Calculated properties

The reaction O-InMe(dmp)* + H2O → O-In(OH)(dmp)* + CH4 (co-reactant's ligand exchange; following O-H* + InMe2(dmp) → O-InMe(dmp)* + CH4; the grafted In is bonded to two OH of the surface; dmp = 3-dimethylaminopropyl) on β-Ga2O3(010), hydroxylated, terminal OH 5.8 nm⁻², bridging OH 5.8 nm⁻² (lateral cell area of 1.37 nm²) was studied in r²SCAN+rVV10, where its Bader charge of reacting In (TS) equals 1.69 e and its Bader charge of reacting C (TS) equals -0.41 e.